Calculated properties

optB88-vdW predicts that CoCu2 (space group P2/m) has a density of states within about 0.2 eV of the Fermi level of 0.828 states/eV per atom, a spin polarisation near the Fermi level of -60.88 % and a largest spin moment on one atom of 1.552 μB.

r2SCAN-L gives a neutral vanadium vacancy in VS (vanadium(II) sulfide) (space group P-6m2) (supercell size: 36 atoms) a density of states within about 0.4 eV of the Fermi level of 0.704 states/eV per atom.